First-principles data

compound; system; method; remark; ΔE_rxn for passivation (ref. molecular H2, E_F at Si midgap, neg. = exothermic) [eV]
In_Si + H near the Si4O5N2/Si(001) interface; 3.4 Å into the Si from interface 1; HISS; "one site in one model; not checked against measurements"; -0.01
B_Si + H near the SiO2/Si(001) interface; 0.6 Å into the Si from interface 1; HSE; "one site in one model; not checked against measurements"; -0.96